{"compound": "a free-standing (001) film of 6 cation layers cut from tetragonal (P42/nmc) ZrO2", "system": "indexed on a 3.6 × 3.6 × 5.2 Å cell, with 1 HCl taken up on each face per 26 Å² cell", "method": "PBEsol on r2SCAN+rVV10 geometries", "remark": "not checked against measurements", "bulk energy of the parent phase with respect to monoclinic P21/c bulk [meV per cation]": 78.7}
{"compound": "isolated slab with 2 metal-atom layers built from bulk P42/nmc HfO2 in the (101) orientation", "system": "bare slab, lateral cell dimensions optimized, areas based on the original cut, indices in the 3.6 × 3.6 × 5.2 Å basis", "method": "one-shot HSE06 on r2SCAN+rVV10 orbitals and geometries", "remark": "not checked against measurements", "bulk energy of the parent phase with respect to monoclinic P21/c bulk [meV per cation]": 155.5}
{"compound": "isolated slab with 6 metal-atom layers built from bulk P42/nmc Hf0.5Zr0.5O2 in the (001) orientation", "system": "indexed on a 3.6 × 3.6 × 5.2 Å cell, Hf and Zr in alternate planes, in-plane lattice relaxed, with areas as cut, bare", "method": "LDA on r2SCAN+rVV10 geometries", "remark": "not checked against measurements", "bulk energy of the parent phase with respect to monoclinic P21/c bulk [meV per cation]": 84.5}